DFT results

Crystal, Symmetry, Functional, Remark, AuAlS₂–AuAlSe₂ mixing energy (P2/c endmembers as reference) [meV per atom]
Au2Al2SeS3, P1, rev-vdW-DF2, doubtful: it includes the strain energy of another functional's geometry, 7.746